First-principles data

According to DFT-r2SCAN, YRhO3 (Pnma) has a ρ of 6.99 g/cm^3, a ΔE vs. competing phases of -45 meV/atom and a cohesive energy of the solid of 6.06 eV atom⁻¹. According to DFT-r2SCAN, Pt32F (P-43m) (no spin) has a ρ of 20.55 g/cm^3, a cohesive energy of the solid of 5.47 eV atom⁻¹ and a total DOS at the Fermi energy of 1.668 per eV per atom. According to DFT-r2SCAN, trigonal Hf₁₆Al₂₄C₃₂Cl (P3m1, trigonal) (nonmagnetic calculation) has a ρ of 7.20 g/cm^3, a cohesive energy of the solid of 6.47 eV atom⁻¹ and a total DOS at the Fermi energy of 0.101 per eV per atom. At the DFT-r2SCAN level, tetragonal Rh₄Be₃Si (I4/mmm, tetragonal) shows a ρ of 8.79 g/cm^3, a ΔE vs. competing phases of -8 meV/atom, a cohesive energy of the solid of 5.55 eV atom⁻¹ and a total DOS at the Fermi energy of 0.20 per eV per atom. At the r2SCAN+rVV10 level, YZr4N4 (C2/m) shows a ρ of 6.77 g/cm^3, a ΔE vs. competing phases of 38 meV/atom, a cohesive energy of the solid of 7.08 eV atom⁻¹ and a total DOS at the Fermi energy of 0.43 per eV per atom. According to DFT-r2SCAN, cubic In₄GeS₄ (Pa3̄, cubic) has a ρ of 4.71 g/cm^3, a ΔE vs. competing phases of -16 meV/atom and a cohesive energy of the solid of 3.45 eV atom⁻¹. At the DFT-r2SCAN level, orthorhombic Zn₂Ga₂O₅ (Pbca, orthorhombic) shows a ρ of 6.04 g/cm^3, a ΔE vs. competing phases of 175 meV/atom and a cohesive energy of the solid of 4.29 eV atom⁻¹. According to DFT-r2SCAN, monoclinic Ca₂BiMnO₆ (P2₁/c, monoclinic) has a ρ of 5.97 g/cm^3, a ΔE vs. competing phases of 70 meV/atom, a cohesive energy of the solid of 4.93 eV atom⁻¹ and a total DOS at the Fermi energy of 0.18 per eV per atom. According to r2SCAN+rVV10, triclinic ordered Ca₂ZnGe₁.₂₅Si₀.₇₅O₇ (P1, triclinic) has a ρ of 4.05 g/cm^3, a ΔE vs. competing phases of 8 meV/atom and a cohesive energy of the solid of 5.56 eV atom⁻¹. At the DFT-r2SCAN level, orthorhombic Bi₂₄V₂O₄₁ (P222, orthorhombic) shows a ρ of 8.81 g/cm^3, a ΔE vs. competing phases of -9 meV/atom and a cohesive energy of the solid of 4.14 eV atom⁻¹. According to DFT-r2SCAN, triclinic TaSbO₄ (P1̄, triclinic) has a ρ of 7.33 g/cm^3, a ΔE vs. competing phases of 46 meV/atom and a cohesive energy of the solid of 5.99 eV atom⁻¹. When TaSbO4 (stibiotantalite, Pna21) is measured, the density is 7.46 g/cm³. According to r2SCAN+rVV10, tetragonal MgIn (P4/mmm, tetragonal) has a ρ of 5.16 g/cm^3, a cohesive energy of the solid of 2.37 eV atom⁻¹ and a total DOS at the Fermi energy of 0.352 per eV per atom.